DFT results

Formula & Symmetry & Case & Theory & ⟨dNN⟩ [Å] & Shortest Co–neighbor distance in the first coordination shell [Å] & Longest Co–X distance (X = first-shell neighbor) [Å] \\
\hline
Ta3VMn4Co8 intermetallic & Pm-3m & +1.5% biaxial strain in the (111) plane, other dimensions held & PBEsol & 2.510 & 2.475 & 3.004 \\